Within HSE, Pt<sub>5</sub>AgSi (P4/mmm) is found to have a calculated band-gap energy of 0.00 eV. Within HSEsol, InGaTe2 (P4/mmm) (at 1.5 GPa) is found to have a calculated band-gap energy of 0.00 eV.